DFT results

| compound | space group | case | functional | remark | result | measured |
|---|---|---|---|---|---|---|
| CaSn₂O₃ | No. 62 | nitrogen at the oxygen position (N_O) (site 2 of 2), x_N = 8.33% | r²SCAN+D3(BJ) | - | net spin moment of the cell 1 μB; largest spin moment on one atom 0.443 μB | - |
| InP (indium(III) phosphide) | No. 136 | (001) face, slab thickness = 10.4 Å | r²SCAN+D3(BJ) | - | surface energy 0.83 J/m² | InP (F-43m): surface energy 0.86 J/m² (single crystal, (110) face, indentation bend fracture) |
| Ti₄RuFe₃ | No. 123 | (110) face, slab thickness = 4.2 Å | r²SCAN | - | surface energy 2.75 J/m² | - |
| Hf₈CN₇ | No. 10 | neutral nitrogen vacancy (V_N) (site 4 of 5), 32-atom supercell | HISS | - | density of states within about 0.4 eV of the Fermi level 0.193 states/eV per atom | - |
| C3NH5Br | - | sheet | r²SCAN | - | ionization potential 7.02 eV | - |
| Zr₄VCN₄ | No. 1 | neutral zirconium vacancy (Vac_Zr) (site 1 of 4), 30-atom supercell | PBEsol | - | density of states within about 0.4 eV of the Fermi level 0.327 states/eV per atom | - |
| SnC (tin carbide) | No. 156 | neutral tin self-interstitial (Snᵢ), supercell of 30 atoms, under carbon-rich conditions | PET-MAD-S 1.6 (machine-learned potential) | - | defect formation energy 6.03 eV | - |
| Ta₃Nb₄Rh | No. 123 | - | PET-OMat-S (machine-learned potential) | - | volume 17.8 Å³ per atom | - |
| ordered Mg₀.₅Hg₀.₅Te | No. 122 | chlorine at the tellurium position (Cl_Te), 1/20 substitution | AM05 | doubtful: it includes the strain energy of another functional's geometry | substitution energy -0.49 eV | - |
| KAuCl₂ | No. 12 | - | PET-OMat-S (machine-learned potential) | - | energy of formation -1.27 eV per atom | - |
| Ba₆PN₂ | No. 12 | (010) face, slab thickness = 4.1 Å | PBEsol | - | work function 1.91 eV | - |
| In3Ga2AlAs6 | Pm | Pb substituting for Al, 1 in 4 | MS1 | doubtful: it includes the strain energy of another functional's geometry | substitution energy 1.78 eV | - |
| Au₃Cu₂Zn₃ | No. 189 | (101̄0) face, slab thickness = 12.1 Å | HSE06 | - | density of states within about 0.2 eV of the Fermi level 0.253 states/eV per atom | - |
| RuPt₅Pd₄ | No. 123 | (101) face, slab thickness = 10.8 Å | HSE06 | doubtful | density of states within about 0.2 eV of the Fermi level 0.958 states/eV per atom | - |
| Sc3Ni3LiZn2Al3 | Imm2 | - | HSE06 | - | volume 14.7 Å³ per atom | - |
| Ag₄Cu₃ | No. 12 | - | r²SCAN | - | shortest distance between two atoms 2.478 Å | - |
| CsTbS2 | R-3m | - | HSE06+SOC | - | net moment 1.48 μB per atom | - |
| B1 cadmium(II) oxide | - | - | PBEsol+D3(BJ) | doubtful: the average over energy may be far from the value at the Fermi level itself, and can even change the other way | density of states within about 0.4 eV of the Fermi level 0.283 states/eV per atom | - |
| Sr₂CuO₃ (distrontium cuprate) | No. 71 | selenium at the oxygen position (Se_O) (next to 2 Cu), 1/15 substitution | HISS | doubtful: the cells may differ in a second way, such as a distortion that only some of them made, so their differences needn't come from the stated change | density of states within about 0.4 eV of the Fermi level 0.101 states/eV per atom | - |
| Sr₂TiAlO₆ | No. 225 | yttrium at the strontium position (Y_Sr), 1/8 substitution | HSE06 | - | substitution energy -3.93 eV | - |
| PtGaGe | F-43m | (110) surface, 10.5 Å film | HSE06 | - | work function 4.78 eV | - |
| Bi4Sb2SeTe8 | - | sheet | PBEsol+D3(BJ) | - | electron affinity 4.60 eV | - |
| IrCo₇ | No. 225 | neutral cobalt vacancy (V_Co) (next to 12 Co), 32-atom supercell | PBEsol+DMFT | - | largest lasting moment of a d shell in the paramagnet 1.093 μB; largest instantaneous moment of a d shell 1.736 μB | - |
| Hf₄Ni₃P₈ | No. 115 | zirconium at the hafnium position (Zr_Hf) (10-fold site), x_Zr = 25% | rMS-RPBEl | - | density of states within about 0.4 eV of the Fermi level 0.390 states/eV per atom | - |